Calculated properties

Meep, on r2SCAN with the gap of HSE06 gives Cl2Li2Se2Sn [R-3m] (gap: HSE06) a two-pitch best-focus delta of the mask of 7.3 nm and a dense L/S contrast of the mask of 99.7 %. Meep, on r2SCAN gives C3ReW2 [P-62c] (gap: HSE06) a two-pitch best-focus delta of the mask of 5.4 nm and a dense L/S contrast of the mask of 97.4 %. Meep, on PBEsol gives InNb6Sn [Pm-3] (gap: HSE06) a two-pitch best-focus delta of the mask of 8.9 nm and a dense L/S contrast of the mask of 92.7 %. Meep, on r2SCAN+rVV10 with the gap of HSE06 predicts that Ba2OSe [Pmmn] (gap: HSE06) has a two-pitch best-focus delta of the mask of 8.8 nm and a dense L/S contrast of the mask of 99.9 %.